Crystal	System	Functional	Remark	Cu 2p3/2 core-level binding energy (CLBE, Fermi-level reference, aligned to one measured peak) [eV]	Binding energy offset of the copper 2p3/2 photoemission peak from the substrate's own peak [eV]
bare Cu(111) slab	surface Cu atom (bonded to 9 Cu, and to N of the adsorbate; 0.1 Å above the adsorbate-free surface's top heavy atom) beside intact adsorbed aniline, surface coverage 1.14 nm⁻²	PBEsol ΔSCF on r2SCAN+rVV10 geometries	its lab check passed, but had no case like this	932.55	-0.26